First-principles data

| formula | space group | theory | result |
|---|---|---|---|
| CrNb₂SiO₁₀ | P-4, tetragonal | r²SCAN+rVV10 | density 4.11 g/cm³; energy above competing phases 44 meV/atom; cohesive energy 6.18 eV/atom |
| YCu3Ti4O12 | Im-3 | r²SCAN+U | density 5.39 g/cm³; energy above competing phases 35 meV/atom; states at Fermi level 0.29 per eV per atom |
| Sc2GaSi2 | P4/mbm | r2SCAN meta-GGA | density 4.14 g/cm³; energy above competing phases 34 meV/atom; cohesive energy 4.73 eV/atom; states at Fermi level 0.29 per eV per atom |
| Ba₄Sr₁₂LaAsS₁₆ | P-1, triclinic | r²SCAN+rVV10 | density 3.96 g/cm³; energy above competing phases 25 meV/atom; cohesive energy 5.03 eV/atom |
| Sc2HfN3 | P-3m1 | r2SCAN meta-GGA | density 7.51 g/cm³; cohesive energy 6.95 eV/atom; states at Fermi level 0.173 per eV per atom |
| BiO₂ | C2/c, monoclinic | r²SCAN+D4 | density 9.47 g/cm³; energy above competing phases -10 meV/atom |
| K₂VSbSe₂S₃ | P2₁, monoclinic | r²SCAN+rVV10 | density 3.23 g/cm³; cohesive energy 3.68 eV/atom |
| TaNi₅Te₂ | I4/mmm, tetragonal | r2SCAN meta-GGA | density 8.96 g/cm³; cohesive energy 4.74 eV/atom; states at Fermi level 0.558 per eV per atom |